According to GGA-PBEsol, trigonal Cs$_2$NaF$_3$ in No. 164 has a mean electron effective mass of 0.42 m_e.
At the PET-OMat-S (machine-learned potential) level, monoclinic InGaNAs in No. 6 (uniaxial strain ε = +1% along [010]) shows a volume of 19.5 Å³/atom.
According to GGA-PBEsol, cubic GdAg$_3$B in No. 221 (fixed GdRh$_3$B cell) has a net magnetic moment of 1.45 μB/atom.
At the GGA-PBEsol level, Pb2ZrTiO6 in P4mm shows an energy relative to the Pmm2 structure of -9.30 meV/atom.